First-principles data

MnMgTeO6 in P4_2nm was studied in r2SCAN, from the elastic constants, where its longitudinal sound speed of a polycrystal equals 7.96 km/s, its shear sound speed of a polycrystal equals 4.53 km/s and its Debye temperature from the elastic constants equals 678 K.